Computed values

(101) surface of α-cristobalite SiO$_2$ with 4.9 Q³ silanols per nm², reaction Y-O-H* + SiMe3(NMe2) → Y-O-SiMe3* + HNMe2 (next cycle's ligand exchange; following O-H* + YCp3 → O-Y(C5H5)2* + CpH and then O-Y(C5H5)2* + H2O → O-Y(C5H5)(OH)* + CpH and then O-Y(C5H5)(OH)* + H2O → O-Y(OH)2* + CpH; the grafted Y is bonded to three O and one OH of the surface), 1.63 nm² cell by RPBE//r2SCAN+rVV10 (remark: r2SCAN+rVV10 missed its lab check on barriers; a barrierless path may exist; a surface group had already gained or lost an atom, unlike in the equation; the reference surface relaxed to a lower form; the starting fragment isn't quite the equation's) -> activation energy from the adsorbed state 1.44 eV, E(TS) − E(separated reactants) 1.51 eV, reverse barrier from the adsorbed products 2.02 eV, overall E$_a$ (max. rise from any state to a later state, incl. desorption) 1.51 eV